Simulation summary

| Compound | Case | Method | q_Hirshfeld(SiH3 group) [e] |
|---|---|---|---|
| gaseous Si2H5(NiPr2) | name: (diisopropylamino)disilane | ωB97X-D3(BJ) | -0.06 |